DFT results

Task: estimate the HSE result for Sr2P2TeO9 in P-1.
Answer: calculated energy gap 5.10 eV

Q: What does HSE give for RbLiUBr6 in P-31c?
A: The calculated energy gap is 3.14 eV.

Task: estimate the r²SCAN result for monoclinic ScTi$_{2}$Pd$_{8}$ in C2/m.
Answer: calculated energy gap 0.00 eV

Task: estimate the r²SCAN result for tetragonal La$_{2}$RhTl$_{8}$ in P4/mmm.
Answer: calculated energy gap 0.00 eV

Task: estimate the HSE result for monoclinic SnTc$_{2}$F$_{8}$ in C2/m.
Answer: calculated energy gap 3.15 eV

Task: estimate the r2SCAN+rVV10 result for C10H13Cl2NO4 in P-1.
Answer: calculated energy gap 1.45 eV

Q: What does HSE give for Ta3Te2Se4 in P3m1?
A: The calculated energy gap is 0.00 eV.

Q: What does HSE give for Ba2InTiO6 in Fm-3m?
A: The calculated energy gap is 0.00 eV.